Simulation summary

According to PBEsol, Ag2NiSn [#129] (remark: without LO-TO splitting) has a highest optical phonon frequency at Γ of 203 cm⁻¹.
At the PBE level, Rh2GeSi [Pmn21] (remark: without LO-TO splitting) shows a highest optical phonon frequency at Γ of 359 cm⁻¹.
According to PBEsol, V2MnCo [#123] (remark: without LO-TO splitting) has a highest optical phonon frequency at Γ of 338 cm⁻¹.
According to PBE, BaZrFe4P4 [#12] (remark: without LO-TO splitting) has a highest optical phonon frequency at Γ of 427 cm⁻¹.